First-principles data

interstitial H near the interface of amorphous La2O3 on amorphous HfO2 (5.3 Å into the amorphous La2O3 from interface 2, bonded to 1 La + 1 O at charge +1, bonded to 3 La at charge -1) was studied in r²SCAN (remark: one site in one model; a metastable level in HSE06; includes a wider rearrangement of the stack; the H stays a proton, with its electrons on the stack's own atoms; the same calculation in HSE06 missed its lab check), where its thermodynamic charge-state transition energy (+1/0) measured from the valence band top of amorphous La₂O₃ equals 3.53 eV and its thermodynamic charge-state transition energy (0/-1) measured from the valence band top of amorphous La₂O₃ equals 0.95 eV.

Within r²SCAN, near-interfacial V_O in an amorphous La₂O₃/SiO₂ bilayer, both layers amorphous (at a depth of 0.3 Å in amorphous SiO₂ from interface 1, with 2 La and 1 Si nearest neighbors) (remark: one site in one model; not converged with the cell's size; the same calculation in HSE06 missed its lab check) is found to have a thermodynamic charge-state transition energy (+2/0) measured from the valence band top of amorphous La₂O₃ of 1.79 eV.